amorphous InGaZnO4 of low density (5.53 g/cm³), O atom (bonded to 2 In, 1 Ga and 1 Zn at 1.89 to 2.16 Å), defect-free, quenched sample 4 | r2SCAN with semicore states (remark: such values missed their lab check; a learned potential made the glass) | ¹⁷O QCC (C_Q) 0.78 MHz